First-principles data

HSE06 gives an O vacancy with added Cl near the interface of amorphous HfO2 on amorphous In2O3 (2.0 Å into the amorphous HfO2 from interface 1) (remark: one site in one model; a lower structure may be missing; not checked against measurements) a binding energy of Cl relative to a free Cl atom (positive if bound), charge state +2 before and after binding of 0.52 eV and a dissociation energy for release of a free Cl atom, E_F = E_CBM of a-In2O3 of 1.59 eV.

r2SCAN gives Cl-decorated O vacancy near the interface of amorphous SiO2 on amorphous InGaZnO4 (within non-crystalline InGaZnO4, 1.3 Å from interface no. 1) (remark: one site in one model; not checked against measurements) a binding energy of Cl relative to a free Cl atom (positive if bound), charge state +1 before and after binding of 4.13 eV.